Calculated properties

| crystal | space group | system | functional | remark | result |
|---|---|---|---|---|---|
| beta-Si3N4 | P63/m | V_Si–H_i center, charge -3, Cs symmetry, local vibrational mode: the highest of 2 found about its light atoms, mainly a stretch of N-H | HSE06 at r2SCAN's lattice | - | harmonic frequency 3307 cm-1 |
| ordered Hf0.5Zr0.5O2 | Pc | C_O–C_O center, polar orthorhombic phase, Hf and Zr in alternate (001) planes, charge -2, at a 4-fold site of O and a 3-fold site of O, C1 symmetry, local vibrational mode: the 2nd highest of 2, an asymmetric Hf-C-Zr stretch | PBEsol at r2SCAN's lattice | its lab check passed, but had no case like this; may lie within the host's longitudinal optical band | harmonic frequency 776 cm-1 |
| otherwise hydrogen-saturated 2×1 silicon (001) surface | - | gain peak (mostly the antisymmetric stretch of H bonded to Ge and Si) in the infrared difference spectrum (after less before, reacting groups only, field normal to the surface, 20 cm-1 line width) of the step Cl* + H* → HCl(g) (with both atoms from the first of two neighbouring top atoms that aren't dimerised (SiH-Cl and GeH-H); each site atom also has an outer H), lateral cell size 2.4 nm² | r2SCAN+rVV10 | the product may have lower forms | harmonic vibrational frequency 1487 cm-1 |
| alpha-Al2O3 | - | C_Al–H_i center, charge 0, C3 symmetry, local vibrational mode: the 2nd highest of 4, a bend or wag of H across its bond to C, 2-fold degenerate | RPBE at r2SCAN's lattice | - | harmonic frequency 1372 cm-1 |